Simulation summary

1. near-interface Si dangling bond with one Si–Si and two Si–O back bonds in a stack of SiO2 on Si0.75Ge0.25(110) coherently strained to Si, 1.4 Å into the amorphous SiO2 from interface 1, total charge 0, reaction: Si-H + NH3 → Si-NH2 + H2: HSE06 (remark: one path at one site in one model; an end point may not be fully relaxed; more than one step, with one saddle converged; not checked against measurements) energy of the transition state relative to the neutral passivated site alone and NH3 in the gas 1.27 eV